Simulation summary

According to DFT-PBEsol, a sheet of GaS (on the lattice of GaSe) has a CBM depth below vacuum of 4.47 eV. According to RPBE, a sheet of SnTe (-1.5% uniaxial strain in its plane, at right angles to a shortest lattice vector) (remark: doubtful: the k-points may have missed a band edge, or a crossing of bands) has a CBM depth below vacuum of 3.19 eV. At the DFT-r2SCAN level, a free-standing 2D crystal of SnPt2S2Te3Se (+2.4% uniaxial strain along the shortest lattice vector, other dimensions fixed) (remark: doubtful) shows a CBM depth below vacuum of 4.18 eV. At the DFT-PBEsol level, a free-standing 2D crystal of GeYSbTe4 (remark: doubtful) shows a CBM depth below vacuum of 3.76 eV. According to DFT-PBEsol, a free-standing 2D crystal of indium gallium sulfide InGaS2 (remark: doubtful) has a CBM depth below vacuum of 4.50 eV. According to PBE0@PBE, a free-standing 2D crystal of hafnium nitride bromide (HfNBr) (in-plane strain: +1%, biaxial) has a CBM depth below vacuum of 3.31 eV. According to HSE06@PBE, a free-standing 2D crystal of tin hafnium sulfide SnHfS4 has a CBM depth below vacuum of 5.92 eV. According to rSCAN, a sheet of WSe2 has a CBM depth below vacuum of 3.72 eV. At the DFT-PBEsol level, a sheet of SnGeS2Se2 (remark: doubtful) shows a CBM depth below vacuum of 5.39 eV. According to DFT-HSE06, a free-standing 2D crystal of HfSnS2Se2 (uniaxial strain ε_yy = +3%, y in-plane and ⊥ shortest lattice vector) (remark: doubtful) has a CBM depth below vacuum of 6.01 eV. According to DFT (LDA), a sheet of ScSbSeTe2 (-0.5% uniaxial strain along a shortest lattice vector) (remark: doubtful) has a CBM depth below vacuum of 5.26 eV. At the DFT (LDA) level, a free-standing 2D crystal of BiSbTe3 (in-plane strain: +1.5%, biaxial) shows a CBM depth below vacuum of 4.77 eV. At the r2SCAN+SOC level, a free-standing 2D crystal of hafnium zirconium selenide HfZrSe10 shows a CBM depth below vacuum of 5.11 eV. According to revTPSS, a free-standing 2D crystal of ZrSSe has a CBM depth below vacuum of 5.21 eV. According to PW91, a sheet of MoS2 (+1.5% uniaxial strain along a shortest lattice vector) (remark: doubtful: the k-points may have missed a band edge, or a crossing of bands) has a CBM depth below vacuum of 4.48 eV. According to DFT-PBE, a free-standing 2D crystal of In4Se3S (in-plane strain: +1%, biaxial) (remark: doubtful) has a CBM depth below vacuum of 4.64 eV.